First-principles data

r²SCAN predicts that an In atom (bonded to 6 O; 3.78 Å from the defect) at interstitial H (charge -1; as H on metal; nearest metals Ga at 1.6 Å, Ga at 2.1 Å, Zn at 3.3 Å, In at 3.3 Å and Ga at 3.3 Å) in amorphous InGaZnO4 (remark: such values missed their lab check, which had only other elements; a learned potential made the glass; usually not the lowest form at this charge) has a nuclear quadrupole interaction constant C_Q(¹¹⁵In) of 297 MHz and an EFG asymmetry parameter η of 0.43.
r²SCAN predicts that an O atom (bonded to 4 In; 2.76 Å from the defect) at an O vacancy holding one H (charge +1; as H on metal; the missing O was bonded to 2 In, 1 Ga and 1 Zn; nearest metals In at 2.1 Å, Zn at 2.2 Å, In at 2.2 Å, Ga at 2.4 Å and In at 3.6 Å) in amorphous phase of In-Ga-Zn-O with 10:1:1 cation stoichiometry (remark: not checked against measurements; a learned potential made the glass; without the cell's charged background, about 0.2 eV higher per unit of positive charge; with the core hole its sign may differ) has an O 1s XPS binding energy shift (initial-state approximation) referenced to the mean of all O sites in the defect-free film of 0.60 eV and an initial-state oxygen 1s core-electron binding energy minus that of the same atom without the defect of 0.13 eV.
RPBE predicts that V(Ag) in elemental silver (in the lowest form on its migration path) (remark: the same calculation in PBEsol missed its lab check) has a triply degenerate eigenvalue of the elastic dipole tensor (> 0 for dilatation of the crystal) of -2.2 eV.
LDA predicts that La-substituted wurtzite GaN (8.33% cation-site substitution) ((0001) film at +2% biaxial strain, one quasi-random Ga44La4N48 cell, uniform polarization reversal through the layered hexagonal structure) (remark: the same calculation in r2SCAN+rVV10 missed its lab check; real films switch at far lower fields) has an intrinsic E_c from the steepest slope of the path (forward) of 35.8 MV/cm and an intrinsic coercive field for backward switching, from the steepest slope of the energy path of 35.5 MV/cm.